Calculated properties

a 5-atom Re cluster on bare rutile TiO2(110), unreacted with the surface by r2SCAN+rVV10 (remark: this method missed its lab check; depends on the slab's thickness) → energy of the non-flat (heaped or upright) geometry referenced to the flat-lying geometry -1.88 eV
Al0.75Sc0.25N with 6.25% cation-site Si doping compensated by 2.08% cation-site vacancies in the layered-hexagonal (h-BN-type) phase, layers held planar, Al32Sc12Si3N48 SQS supercell, one configuration, coherent with wurtzite (0001) at +3% biaxial strain by PBEsol (remark: not checked against measurements) → a lattice parameter 3.315 Å, c-axis lattice parameter 4.332 Å
oxygen vacancy near the a-SiO2/β-Ga2O3(-201) interface, 0.4 Å into the amorphous SiO2 from interface 1, total charge 0, reaction: the O vacancy + H2 → 2 H on its cations by r2SCAN+rVV10 (remark: one path at one site in one model; not checked against measurements) → forward energy barrier 0.44 eV, ETS − EFS 2.94 eV, energy of reaction (final minus initial state) -2.50 eV
Si, S_Si–In_Si complex, most stable configuration of each charge state by HSE06 → formation energy relative to the unstrained crystal at -1.5% hydrostatic volume strain, charge +1, Fermi energy at the valence band edge 97 meV, formation energy relative to the unstrained crystal at +1.5% hydrostatic volume strain, charge +1, Fermi energy at the valence band edge -97 meV, formation energy shift for q = +1 at EF = EV under -2% in-plane biaxial strain on (001), energetically preferred orientation 242 meV, formation energy shift for q = +1 at EF = EV under +2% in-plane biaxial strain on (001), energetically preferred orientation -10 meV, strain-induced shift in formation energy for the lowest-energy defect orientation, uniaxial stress along [110], -1% strain, q = +1, EF = E_VBM 108 meV, strain-induced shift in formation energy for the lowest-energy defect orientation, uniaxial stress along [110], +1% strain, q = +1, EF = E_VBM -2 meV
V_N–H complex near the Si(001)/Si2N2O interface, 0.2 Å deep in Si, measured from interface 1 by TASK (remark: one site in one model; one charge is only metastable; the passivant doesn't stay bonded at the defect; the defect moves or rebonds away from this site; includes a wider rearrangement of the stack; its depth differs with its charge; the same calculation in HSE06 missed its lab check) → thermodynamic charge-state transition energy (+2/0) from the top of the silicon valence band -0.63 eV
bare (11-20) face of 4H-SiC, Cl atom (bonded to Si of the surface) of reacted BCl3 (split into BCl2 (on C and Si) and Cl (on Si)), at a coverage of 0.93/nm² by r2SCAN+rVV10 (remark: other products may be lower) → interatomic distance of the Cl-Si bond (adsorbate to substrate) 2.07 Å, height along the surface normal, measured from the adsorbate-free slab's topmost heavy atom 1.8 Å
bare Pt(111) surface, ordered monolayer of the phosphonic acid C11H25O4P (R-PO(OH)2 → RPO3H* + ½ H2, R = 11-hydroxyundecyl), 4.28 × 10¹⁴ molecules/cm², 2 per cell by rev-vdW-DF2 → number of gauche torsions along the tails, Ng 0 per cell, mean number of adsorbate–substrate bonds 2 per molecule, mean bonding distance between oxygen in the molecule and platinum in the surface 2.17 Å
alpha-quartz SiO2, Li_i–C_O complex, N↑ − N↓ equivalent to 1 μB at q = +2 and 2 μB at q = +1, higher-lying local minimum at q = +1 by HISS (remark: one charge is never the lowest (negative U); the pair isn't bound at some charges; such values missed their lab check) → E_rel (q = +2, from the q = +1 geometry) 2.14 eV
reaction Ir(CH2CHCHCH2)(Cp)* → Ir(CH2CHCHCH2)* + (Cp)* on Ir(100) by r2SCAN+rVV10//rev-vdW-DF2 (remark: this method puts whole depositions too far uphill) → energy change of the surface reaction, each species adsorbed on its own -4.71 eV
Ge-H scission in the SiGe cluster model Ge(SiH3)3-H by H2O, assisted by H3PO4, in water, explicit solvation by 3 extra waters, 1 molar etchant, direct channel, not via an adduct by ωB97M-V/C-PCM//B3LYP-D4 (remark: this method missed its lab check; the change with temperature is unreliable; ωB97M-V's barriers for Ge and SiGe are far above those from measured etch rates) → lg(k/s⁻¹) per bond from Eyring theory at 80 °C and c(etchant) = 1 mol/L -11.3, lg(k/s⁻¹) per bond from Eyring theory at 160 °C and c(etchant) = 1 mol/L -8.5
theta-Al2O3, H_i–Mg_Al complex, charge +1, spin 1/2, on the Al site with 6 O at a mean 1.93 Å, about C1 symmetry, nucleus: O with 2 Al at 1.83 to 1.98 Å and 1 Mg at 2.11 Å, with the most spin by r2SCAN on HSE06 geometries (remark: HSE06, which gave the structure, may spread the hole too far; in a test radical the isotropic part was over 25% off the all-electron value) → a_iso(¹⁷O) -73.9 MHz, anisotropic ¹⁷O hyperfine coupling constant b (A∥ = a + 2b) -91.9 MHz
amorphous Ga-Zn-O with Ga:Zn = 1:1, Ga atom (bonded to 4 O; 3.36 Å from the defect) at an O vacancy (charge +2; the missing O was bonded to 2 Ga and 1 Zn; nearest metals Ga at 1.7 Å, Ga at 2.0 Å, Zn at 2.3 Å, Ga at 2.6 Å and Ga at 2.7 Å) by HSE06 on r2SCAN geometries (remark: such values missed their lab check; a learned potential made the glass) → ⁷¹Ga QCC (C_Q) -25.6 MHz